Calculated properties

As measured, unstrained GaAs (cubic, F-43m) has a band gap of 1.42 eV (direct). We ran GW (G₀W₀@PBE) on zinc-blende gallium monoarsenide (+4.5% shear strain between [110] and [001]) and found that its theoretical E_g^dir is 0.741 eV. When zinc-blende SiGe is calculated with PBE0@PBE, the theoretical E_g^dir is 3.175 eV. In experiments on InSb (cubic, F-43m), the band gap is 0.18 eV (300 K). When wurtzite indium monoantimonide is calculated with B3PW91 (remark: doubtful: the run may have ended in a false, metastable or unconverged electronic or spin state), the theoretical E_g^dir is 0.372 eV. We ran PBEsol on Pb5SeTe4 (R-3m) and found that its theoretical E_g^dir is 0.561 eV.